DFT results

compound, case, method, remark, result
gaseous Zr(NEtMe)2, name: bis(ethylmethylamido)zirconium, binary-encounter-Bethe (BEB) theory on Hartree-Fock orbitals with an ωB97M-V threshold, not checked against measurements; Hartree-Fock's electronic state may differ from DFT's; a ground state's spin is unsure; spin-contaminated, "electron-impact ionization rate coefficient (Maxwellian electrons, kT = 2 eV) 2.9e-15 m³/s; electron-impact ionization rate coefficient (Maxwellian electrons, kT = 3 eV) 1.2e-14 m³/s; electron-impact ionization rate coefficient (Maxwellian electrons, kT = 5 eV) 5.1e-14 m³/s; electron-impact ionization rate coefficient (Maxwellian electrons, kT = 10 eV) 2.1e-13 m³/s"
the reaction CF* → C* + F* on Ir(211), -, harmonic transition-state theory on RPBE//rev-vdW-DF2, -, "log10 of the forward rate constant in s⁻¹ (200 °C) 0.6; log10 of the forward rate constant in s⁻¹ (300 °C) 2.8; log10 of the forward rate constant in s⁻¹ (400 °C) 4.3; log10 of the backward rate constant in s⁻¹ (300 °C, per site at unit coverages) 1.7"
Si4O5N2 on Si(001), "Si dangling bond (backed by three Si, a centre of the Pb family) with P in place of the Si near the interface, 0.9 Å into the Si from interface 1", HSE06, one site in one model, "net spin moment (charge state 0) 0.00 μB; length of the P atom's shortest bond, to Si (charge state 0) 2.242 Å; intrinsic atomic orbital (IAO) charge of the P atom (charge state 0) -0.38 e"
the Σ65 (740)[001] symmetric tilt grain boundary in diamond-cubic Si, -, r2SCAN, not checked against measurements, work of separation 2.62 J/m²